Q: What does r²SCAN on HSE06 geometries give for yttrium substituting for hafnium complexed with indium substituting for hafnium in m-HfO2 (charge -1, spin 1/2, about C1 symmetry, nucleus: O with 2 Hf at 2.14 to 2.18 Å, 1 In at 2.19 Å and 1 Y at 2.32 Å, 2.47 Å from the atom with the most spin) (remark: this charge is never the stable one)?
A: The atomic spin population (Voronoi partitioning) is 0.106 electrons.